HSE06 (partly with r2SCAN force constants) + T-matrix and Boltzmann transport run on tetragonal rutile tin dioxide, manganese substitutional on tin, neutral, 3 unpaired electrons, averaged over directions (remark: the same calculation in r2SCAN missed its lab check; leaves out scattering by the defect's spin or reorientation) finished: lattice thermal conductivity at room temperature for a defect concentration of 1 × 10¹⁷ cm⁻³ = 47.7 W/m·K, κ_ph (T = 300 K, n_def = 1 × 10¹⁸ cm⁻³) = 47.6 W/m·K, k_L (300 K, defect conc. 1e19 cm⁻³) = 46.9 W/m·K, lattice contribution to the thermal conductivity at room temperature with 1 × 10²⁰ defects per cm³ = 41.5 W/m·K, 300 K lattice thermal conductivity at a defect density of 1E21 cm-3 = 25.1 W/m·K
LAK on r2SCAN geometries run on Si_Zn-doped Zn2SnO4 (P4122) at 6.25% site fraction, 1.5×10²¹ Si/cm³, periodic array of neutral dopants, site beside 4 O, at the undoped r2SCAN lattice, site symmetry 2, no spin-orbit coupling (remark: the same calculation in HSE06 missed its lab check; another form is close in energy, and other methods may prefer it) finished: Fermi energy referenced to the VBM = 3.997 eV, doping-induced increase in optical bandgap = 1.734 eV, electron optical mass = 0.600 m0, bare free-carrier plasmon energy = 2.66 eV
RPBE//r2SCAN+rVV10 run on initially bare Rh(111), after adsorbing 5.4 O per nm², reaction 1/2 O2(g) → O(surface), 0.75 nm² cell (remark: r2SCAN+rVV10 missed its lab check; r2SCAN+rVV10's magnetism here may be an artefact) finished: coverage-averaged reaction energy, 0 → this coverage = -1.59 eV, coverage-averaged reaction energy, 4.0 nm⁻² → this coverage = -1.23 eV
harmonic transition-state theory on optB88-vdW//rev-vdW-DF2 run on CH2CHCHC(ads) → CHCHCHC(ads) + H(ads) on HfSi(210) (Si termination, b < c < a setting) (remark: the same calculation in rev-vdW-DF2 missed its lab check on barriers) finished: log10 k_fwd (s⁻¹) at 200 °C = 3.0, log10 k_fwd (s⁻¹) at 300 °C = 4.8, log10 k_fwd (s⁻¹) at 400 °C = 6.0, lg(k_rev/s⁻¹) at 300 °C, site-normalised, unit coverages = 4.5
r2SCAN+rVV10 on r2SCAN geometries run on initially bare amorphous HfO2, with O replaced by 2 Cl at 2.5 per nm², recoil ejection of HfCl4 from the surface, kick along the outward normal to the group HfCl4 as a whole with ligands that it shared with its neighbours, which has 2 Hf-O and 4 Cl-Hf bonds to the surface and whose Hf lies 2.38 Å below the highest atom, 1.19 nm² cell at 0 K (remark: not checked against measurements; a learned potential made the glass) finished: frozen-geometry removal energy E_rem of neutral HfCl4 = 14.83 eV
r2SCAN ΔSCF on r2SCAN+rVV10 geometries run on bare Ta(110), surface Ta atom (bonded to 10 Ta, and to Cl of the adsorbate; level with the adsorbate-free surface's top heavy atom; one of 4 alike) beside the adsorbed product of the step BCl3 → BCl2* + Cl*, coverage 0.81 per nm² (remark: its lab check passed, but had no case like this; the product may have lower forms) finished: binding energy of the Ta 4f7/2 photoemission line (zero at the Fermi level, calibrated using one measured line) = 22.03 eV, Ta 4f7/2 binding energy shift relative to the substrate peak = 0.46 eV, Ta 4f7/2 CLS in the initial-state approximation, relative to the substrate peak = 0.56 eV, final-state component of the Ta 4f7/2 CLS (referenced to the substrate line) = -0.10 eV
TASK on r2SCAN geometries run on P-4m2 phase of GaAlAs2 with sulfur substituted for 1.56% of its arsenic atoms (3.4×10²⁰ dopants per cm³), ordered alloy, periodic array of neutral dopants, at the undoped r2SCAN lattice, no spin-orbit coupling (remark: the same calculation in HSE06 missed its lab check; the sampled k-points may miss some valleys) finished: Fermi energy referenced to the VBM = 2.306 eV, electron optical mass = 0.286 m0, bare free-carrier plasmon energy = 1.28 eV
r2SCAN run on an extra Mo atom in amorphous Ge2As3Se5, charge 0, mean over cells' lowest sites (remark: not checked against measurements; a learned potential made the glass; the guest binds to a flaw of the glass in some cells) finished: E_sol (ref. bulk Mo) = 0.17 eV, formation energy with μ_Mo set to the energy of an isolated Mo atom = -5.45 eV